Task: estimate the r²SCAN+rVV10 result for a top Mg atom (originally bonded to 5 O) carrying 2 Cl and 2 PEt3 (the surface has 2 H on its O atoms) on MgO(100) at zero adsorbate coverage (1.41 nm² slab cell) (remark: a state may be metastable; crowded by its periodic images).
Answer: QTAIM charge of the Mg atom 1.71 e, total Bader charge of the ligands -1.84 e, outward shift of the Mg atom 2.28 angstrom, shortest surface bond of the Mg atom 1.97 angstrom and number of bonds anchoring the magnesium atom to the surface that remain 1